Q: What does PET-OMat-S (machine-learned potential) give for Nb2WTaSi4P4 [I4mm]?
A: The Voigt–Reuss–Hill shear modulus is 116.9 GPa, the Young's modulus E in the Hill approximation is 286.9 GPa, the C11 is 366.4 GPa, the C12 is 53.30 GPa, the C13 is 85.89 GPa and the C33 is 399.3 GPa.

Q: What does rev-vdW-DF2 give for rock-salt SnSe [Fm-3m] (started as rocksalt)?
A: The Voigt–Reuss–Hill shear modulus is 30.63 GPa, the Young's modulus E in the Hill approximation is 76.75 GPa, the structural energy difference relative to the Cmcm form is -8.85 meV per atom, the Poisson's ratio (Voigt–Reuss–Hill average) is 0.253, the polycrystalline longitudinal sound velocity is 3.925 km s⁻¹ and the transverse acoustic velocity v_T in polycrystalline form is 2.257 km s⁻¹.
In experiments on SnSe (Pnma), the Young's modulus is 26.4 GPa (ultrasonic pulse echo), the longitudinal speed of sound is 2730 m/s, or 2.73 km/s (ultrasonic pulse echo) and the transverse speed of sound is 1250 m/s, or 1.25 km/s (ultrasonic pulse echo). In experiments on SnSe (α, Pnma), the shear modulus is 16 GPa and the Poisson's ratio is 0.22.